DFT results

Calculations on interstitial H in NbTeSeI2 [P-1] with the study of a defect (r2SCAN+rVV10, against HSE06's band edges) yield a defect formation enthalpy at mid-gap E<sub>F</sub> under the growth conditions most favourable to the defect of 1.53 eV.